CH$_{2}$CCH* dissociation to CHCCH* + H* over ε-TaN(10$\bar{1}$1) with N termination
functional: rev-vdW-DF2
C-H bond length in the transition state (breaking bond): 1.61 Å
magnitude of the TS imaginary frequency with the slab atoms held fixed: 1036 1/cm
q$_{Bader}$(ads) at the TS: -1.71 e
ZPVE correction to the forward barrier height: -0.19 eV

C$_{2}$H$_{2}$* dissociation to CHC* + H* over the Ru/Si-terminated CsCl-type RuSi(110) slab
functional: rev-vdW-DF2
C-H bond length in the transition state (breaking bond): 1.57 Å
magnitude of the TS imaginary frequency with the slab atoms held fixed: 824 1/cm
q$_{Bader}$(ads) at the TS: -0.97 e
ZPVE correction to the forward barrier height: -0.19 eV